Calculated properties

PET-MAD-S 1.6 (machine-learned potential) run on CdZn3S4 [Amm2], (010) surface, 14.0 Å film finished: specific surface energy = 1.43 J m-2
PBE run on NbTiO4(100) surface [Cmmm], d_slab = 9.9 Å finished: work function φ = 4.85 eV
r²SCAN run on rutile VO2 [P42/mnm], (100) surface, 11.4 Å film (remark: doubtful) finished: N(E) within ~0.2 eV of EF = 0.649 states/eV per atom
PBEsol run on W4MoN5 [P-6m2], C replacing N (site 1 of 3), 1 out of 20 finished: substitutional energy = -0.28 eV
PBEsol run on PdPtGeSi [Pmn21] finished: average volume per atom = 15.4 A^3/atom
HSE06 run on α-sodium disulfide(10-10) surface [P-62m], d_slab = 17.7 Å finished: calculated minimum direct band gap = 2.359 eV
WC run on Sb2Se3, neutral Se vacancy (site 2 of 3) in a sheet, 30-atom cell, Se-rich finished: defect formation energy = 1.44 eV
optB86b-vdW run on LiAsSe2(110) surface [C2/m], d_slab = 5.4 Å finished: ionization energy = 5.25 eV